Calculated properties

PET-MAD-S 1.6 (machine-learned potential) gives Ag3Zn2 (R-3m) a bulk modulus B of 87 GPa.

DFT (PBEsol) gives Li3Ag (I4/mmm) a bulk modulus B of 29 GPa.

SevenNet-0 (machine-learned potential) predicts that SnZnO3 (R32, #155) has a bulk modulus B of 153 GPa.

GFN1-xTB (tight binding) gives zincblende AlP (F-43m, #216) a bulk modulus B of 70 GPa. In experiments on it, the bulk modulus is 95 GPa.